r2SCAN+rVV10 gives the band of the Si-O stretch of OH bonded to Si (mixed with the motion of the slab's own bonds; the lower in wavenumber of 2 such; 4 modes per cell) at the reacting site before the step O-H* + SiMe3(OEt) → O-SiMe2(OEt)* + CH4 on amorphous SiO2 slab bearing 4.1 OH per square nanometer of surface (1.5 nm² cell) (remark: one small patch, and a learned potential made the glass) an average length of the stretching bonds of 1.621 angstrom, a k∥ (Cartesian, interatomic, along the bond) of 27.8 eV/Å² and a weight of the assigned motion in the band of 73 %.